Calculated properties

Compound	Space group	Theory	Density of states at the Fermi level with spin-orbit coupling [per eV per atom]
Ta₃Te₂Se₄	P6̄m2	r2SCAN+rVV10	0.66
SnNb₄Ta	C2/m	DFT-r2SCAN	1.02